When the hydrogen-arsenic pair (H_i–As_B) in cubic BAs (charge -1, atom: B with 4 As at 2.05 to 2.07 Å, 5.4 Å from the defect) is calculated with r2SCAN ΔSCF (remark: such values missed their lab check, which had only other elements; one k-point can split like atoms by about 0.3 eV), the core-level B 1s binding-energy shift (relative to the perfect crystal) is -0.40 eV, the initial-state part of the B 1s shift (relative to the perfect crystal) is -0.35 eV and the final-state (screening) part of the B 1s shift (relative to the perfect crystal) is -0.05 eV.
When the carbon-aluminum pair (C_N–Al_B) in h-BN (at the measured lattice, charge +1, atom: B with 2 N at 1.42 to 1.45 Å and 1 C at 1.50 Å, 1.5 Å from the defect) is calculated with PBEsol ΔSCF on r2SCAN geometries (remark: such values missed their lab check, which had only other elements; less sure, as charge may have moved towards the hole), the core-level B 1s binding-energy shift (relative to the perfect crystal) is 0.07 eV.